Simulation summary

DFT (LDA) predicts that the rhombohedral GeTe (11-20) surface (10.4 Å thick film) has an electron affinity of 4.49 eV. Experiment gives GeTe (R3m) an electron affinity of 4.2 eV (2e+20 carriers per cm³, from Al-Al2O3-GeTe junction, tunnelling).
DFT (r2SCAN) gives Cl substituting for N (next to 6 Ti) in Ti3CrN4 in P4/mmm (1 in 16) a DOS within ~0.4 eV of E_F of 0.370 states/eV per atom, a spin polarization around the Fermi energy of -2.16 %, a total magnetic moment per cell of 10.51 μ_B and a largest local spin magnetic moment μ_spin of 2.763 μ_B.
DFT (r2SCAN) gives the (111) surface of Cs2ZrI6 in Fm-3m (13.3 Å film) an electron affinity of 3.68 eV.
DFT (LDA) gives cubic YPtGe in No. 216 a DOS within ~0.4 eV of E_F of 0.956 states/eV per atom.
PW91 predicts that delafossite PdCoO2 has an average Fermi velocity of 3.709 10⁵ m/s.
MACE-MPA-0 (machine-learned potential) predicts that trigonal Y3C2I in No. 164 has a minimum optical phonon frequency ω_min at the Γ point (imaginary modes negative) of 39.66 1/cm.
DFT-PBE gives the hexagonal SiC (10-10) surface in No. 194 (10.0 Å thick film) a workfunction of 5.99 eV. In the lab, SiC (phase not stated) shows a work function of 3.5 eV (thermionic emission).
DFT (r2SCAN) gives rhombohedral ordered Sn0.5Ge0.125Si0.375 in No. 160 (ε_biaxial = +1%, strain plane (0001)) a DOS within ~0.4 eV of E_F of 0.148 states/eV per atom.
DFT-PBEsol gives the hexagonal Mn3Sn (0001) surface in No. 194 (6.4 Å thick film) a specific surface energy of 1.93 J/m2.
DFT (r2SCAN) gives Ge replacing Ga (next to 2 As and 2 P) in orthorhombic ordered GaP0.75As0.25 in No. 38 (1 out of 16) a substitutional energy of 1.89 eV.
r2SCAN+D3(BJ) gives a free-standing 2D crystal of rhombohedral Sb2SSeTe in No. 160 (3-layer) (remark: doubtful) a VBM depth below vacuum of 4.02 eV.
DFT-PBEsol gives monoclinic ordered Al0.5In0.5GaZnO4 in No. 12 a volume of 10.7 Å³/atom.
hybrid DFT (HSE06) predicts that a free-standing 2D crystal of monoclinic CrPSe4 in No. 12 (1-layer-thick film) has a calculated energy band gap of 1.16 eV.
DFT (LDA) gives a free-standing 2D crystal of trigonal Zn3SiSe in No. 156 (3-layer) (remark: doubtful) a workfunction of 4.84 eV.
DFT-PBEsol gives Sb substituting for Si (next to 1 Ge and 3 Si) in Si3Ge5 in Cm (8.33% Sb) a unit-cell parameter a of 14.68 Å, a b-axis length of 4.004 Å, a unit cell dimension c of 6.842 Å, a doped-site bond distance d_avg, averaged over the 4 nearest neighbours of 2.605 Å and a ΔV_atom/V_atom of 2.173 %.
HSE06@PBE predicts that P substituting for S (site 3 of 3) in Sn2S3Se in Imm2 (1 in 12) has a calculated largest energy gap near the Fermi level of 0.721 eV, a calculated energy gap between occupied and unoccupied states of 0.721 eV, a total magnetic moment per cell of 1 μ_B and a largest local spin magnetic moment μ_spin of 0.244 μ_B.
DFT-PBE gives a neutral O interstitial defect in Ni (simulation box of 27 atoms) a maximum host-atom displacement of 0.132 Å.
DFT-PBEsol gives a (110) thin film of CoSi2 (~8 Å thick) a workfunction of 5.04 eV.
DFT-PBEsol predicts that orthorhombic Pb6SeSTe4 in No. 65 has an average distance between S and its 6 nearest neighbours of 3.080 Å.
DFT-PBE predicts that tetragonal ordered Zn0.5Cd0.25Hg0.25S in No. 111 has a volume of 23.1 Å³/atom.
revPBE gives the tetragonal FeCoNi (100) surface in No. 107 (3.7 Å thick film) a DOS within ~0.2 eV of E_F of 1.135 states/eV per atom, a spin polarization around the Fermi energy of -72.82 % and a largest local spin magnetic moment μ_spin of 2.943 μ_B.
hybrid DFT (HSE06) gives a (010) film of CdHg2Te3 (about 14 Å thick ({110} on the underlying cubic axes), with S for the outermost Te) a calculated lowest direct bandgap of 0.828 eV.
DFT-PBEsol gives neutral Al on the Sb site in rhombohedral ordered AlAs0.5Sb0.5 in No. 160 (28-atom cell, μ_i = μ_i(pure element)) an energy of formation of 2.38 eV.
WC gives F replacing O (5-fold site) in orthorhombic SrRuO3 in No. 74 (1 out of 18) a DOS within ~0.4 eV of E_F of 0.543 states/eV per atom, a spin polarization around the Fermi energy of -20.43 %, a total magnetic moment per cell of 9.8 μ_B and a largest local spin magnetic moment μ_spin of 1.198 μ_B.